- GeCl3F3Si (C2/m, #12), P = 1 GPa: LC-ωPBE theoretical minimum direct band gap 11.94 eV
- WCu2Al8 (C2/m, #12): optPBE-vdW mean density of states in a window of roughly ±0.4 eV centred on EF 0.327 states/eV per atom